{"formula": "the reaction Ru(C6H6)(chd)* → Ru(cyclo[CCHCHCHCHCH])(chd)* + H* on Ru(10-11)", "case": "chd: 1,3-cyclohexadiene", "xc": "harmonic transition-state theory on r2SCAN+rVV10//rev-vdW-DF2", "remark": "the same calculation in rev-vdW-DF2 missed its lab check on barriers", "base-10 logarithm of the forward reaction rate constant in s⁻¹ at 200 °C": 9.6, "base-10 logarithm of the forward reaction rate constant in s⁻¹ at 300 °C": 10.3, "base-10 logarithm of the forward reaction rate constant in s⁻¹ at 400 °C": 10.9, "log10(k_rev/s⁻¹) at 300 °C, per site at unit coverages": -20.7, "log10 of the reaction probability per gas-surface collision at 300 °C": 0.0}
{"formula": "CH2CHCH* dissociation to CHCHCH* + H* at the (110) surface of molybdenum", "xc": "harmonic transition-state theory on rev-vdW-DF2", "remark": "this method missed its lab check on barriers", "base-10 logarithm of the forward reaction rate constant in s⁻¹ at 200 °C": 10.3, "base-10 logarithm of the forward reaction rate constant in s⁻¹ at 300 °C": 10.8, "base-10 logarithm of the forward reaction rate constant in s⁻¹ at 400 °C": 11.2, "log10(k_rev/s⁻¹) at 300 °C, per site at unit coverages": 5.6}